First-principles data

At the DFT (PBEsol) level, randomly placed Co atoms on Al sites in CoAl (Pm-3m) (6.1 per 100 lattice sites, or 12% of the Al sites, begun with parallel moments) shows a rough share of the projected density of states at the Fermi level (on Co) of 100 % and a rough share of the projected density of states at the Fermi level (on Al) of 0.0 %.
According to HSE06 on r²SCAN+rVV10 geometries, 2H-MoSe2 (P63/mmc) with 12.5% of the Mo atoms replaced by V (2.0×10²¹ cm⁻³) (ordered uncharged dopants in a bulk layered crystal, r2SCAN+rVV10-optimized lattice of the undoped material, spin-orbit effects ignored) (remark: not checked against measurements; its carriers are neither clearly free nor bound; the valence band edge is ill-defined) has a mean energy of the majority-spin V d level in the conduction band (above the valence band edge) of 1.75 eV, a bottom of the majority-spin V d level in the conduction band (above the valence band edge) of 1.45 eV, a top of the majority-spin V d level in the conduction band (above the valence band edge) of 2.24 eV, a filling of the majority-spin V d level in the conduction band of 0.0 % and a share on V of the majority-spin V d level in the conduction band of 39 %.
At the rev-vdW-DF2//r²SCAN+rVV10 level, the etch step (*Ge)2(*SiF)SiF + HF(g) → (*Ge)2SiF2 + *SiHF (HF breaking the Si-Si dimer bond; Ge in place of two of the site's Si neighbours) on (2×1)-reconstructed Si(100) carrying one F on every dimer atom (periodic surface cell, 1.18 nm² in area) (remark: r2SCAN+rVV10 missed its lab check on barriers) shows an activation barrier (from the adsorbed state) of 1.38 eV, a transition-state energy (relative to the separated reactants) of 1.15 eV, a reverse barrier of 2.61 eV and an overall barrier (largest rise from any state to a later one) of 1.38 eV.
According to r²SCAN+rVV10, HfO2 in the polar orthorhombic phase (space group Pca2_1, No. 29) with uncompensated V_O on 1.56% of O sites (Hf32O63 supercell, 0% biaxial strain in the (001) film plane, monodomain, long axis in direction 1 and fluorite-referenced polarization in direction 3) (remark: not checked against measurements) has a piezoelectric constant e33 of -1.52 C/m², a piezoelectric constant e31 of -1.49 C/m², a piezoelectric constant e32 of -1.43 C/m², a piezoelectric constant e15 of -0.22 C/m² and a piezoelectric constant e24 of 0.64 C/m².
At the r²SCAN+rVV10 level, HF-exposed a-HfO2 (initially 6.7 OH/nm²), HF uptake 1.7 nm⁻² (periodic surface cell, 1.20 nm² in area) (remark: a rebuilt layer, which a real surface needn't reach; one patch of a glass that a learned potential made) shows a highest occupied level of the slab (relative to vacuum) of -6.18 eV and a lowest unoccupied level of the slab (relative to vacuum) of -1.75 eV.
According to r²SCAN+rVV10, Ta(NMe2)5 adsorbed on bare CoSi2(111), ending in a Si-Co-Si trilayer (adsorbed without dissociation, 0.91/nm²) (remark: at best metastable, as a reacted form is lower in r2SCAN+rVV10) has a net Bader charge on the adsorbate of -0.11 e and a work function change on adsorption of -2.12 eV.
At the ωB97X-D3(BJ) level, the activated complex in the gas-phase protolytic reaction between SiHCl3 and CH3OH that yields SiCl3OCH3 and H2 (singlet pathway) shows a H-H distance (forming bond) of 1.11 Å and a H-H Mayer bond order (forming bond) of 0.37.
According to optB86b-vdW, the MgCl2 (top)/H-MoTe2 (bottom) bilayer with antiparallel alignment and AbA BaC stacking (site order bottom to top, uppercase = anion, coherently strained layers) (remark: not checked against measurements) has a valence band maximum relative to the vacuum above of -4.918 eV and a conduction band minimum relative to the vacuum above of -3.840 eV.
According to PBE0-D3(BJ), the gas-phase reaction SiH3(NMe2) + NH3 → SiH2(NH2)(NMe2) + H2 has a magnitude of the transition state's imaginary frequency of 1376 cm-1, a N-H distance in the transition state (breaking bond) of 1.228 Å, a Si-H distance in the transition state (breaking bond) of 1.865 Å, a H-H distance in the transition state (forming bond) of 1.110 Å and a Si-N distance in the transition state (forming bond) of 1.878 Å.
According to r²SCAN on PBEsol geometries, amorphous Ni3Si (a-Ni3Si) (melted and then quenched) (remark: one sample is partly crystalline; a learned potential made the glass) has a density of states at the Fermi level of 0.69 states/(eV atom) and an energy above the Pm-3m crystal of 0.135 eV/atom.
According to r²SCAN ΔSCF, a Ga atom (with a share of the trapped electrons; neighbours O at 1.94, 1.97 and 1.98 Å; nearest metal Zn at 2.46 Å; 1.47 Å from the defect) at an O vacancy (charge 0; the missing O was bonded to 1 In, 1 Ga and 2 Zn; nearest metals Ga at 1.5 Å, Zn at 1.5 Å, Zn at 2.3 Å, In at 2.7 Å and Ga at 3.4 Å) in a-InGaZnO (In:Ga:Zn = 1:3:2) (remark: not checked against measurements; a learned potential made the glass) has a core-level Ga 2p binding-energy shift (relative to its element's mean in the defect-free film) of -0.12 eV.
According to r²SCAN+rVV10, the Wulff shape of α-PbO2-type (Pbcn) SnO2 (bare, built from the faces (001), (100), (110)) (remark: not checked against measurements) has an area share of the (110) faces of 67 %, an area share of the (001) faces of 31 % and an area share of the (100) faces of 2 %.